First-principles data

Hf2N2Se (space group P6_3/mmc) by r²SCAN with spin-orbit coupling => VBM spin splitting (r2SCAN) 0.000 meV, α_R (VBM, r2SCAN) 0.00 eV Å, spin splitting at the bottom of the conduction band with the r2SCAN meta-GGA 0.000 meV, r²SCAN conduction-band-edge Rashba constant 0.00 eV Å, r2SCAN VBM valley splitting 0.000 meV
MnH3AsO6 (space group P6_3) by a switching path (energies and Berry phases in r²SCAN+rVV10) => intrinsic ferroelectric switching field E_sw 7.6 MV/cm
Na2ZnSiS4 (space group Pc) by PBEsol => magnetic moment 0.0 μ_B/atom
MgZrTc4 (space group F-43m) by r2SCAN => mass per unit volume 8.48 g/cm^3, energy relative to competing phases 65 meV atom⁻¹, E_coh 5.54 eV/atom, D(E_F) 0.73 per eV per atom